Simulation summary

We ran r2SCAN meta-GGA on a neutral P vacancy in ScPt5P [P4/mmm] (28-atom cell) and found that its average outward relaxation of the first-neighbor shell around the defect is -0.030 angstrom and its largest displacement of a host atom is 0.041 angstrom.
We ran r2SCAN meta-GGA on neutral antisite Ge on the Te sublattice in orthorhombic La$_{5}$Ge$_{2}$Te [Fmmm] (calculated in a cell of 32 atoms) and found that its average outward relaxation of the first-neighbor shell around the defect is -0.116 angstrom and its largest displacement of a host atom is 0.406 angstrom.